Calculated properties

With BLYP, we obtain for AlAgZr (P-6m2, No. 187) (ε_[0001] = -0.75%, uniaxial) a lowest optical-branch frequency at the BZ center (negative for an imaginary mode) of 94.82 1/cm.
With HISS+SOC, we obtain for CaMgZnAl (F-43m) (at 1.5 GPa) a lowest optical-branch frequency at the BZ center (negative for an imaginary mode) of 120.3 1/cm.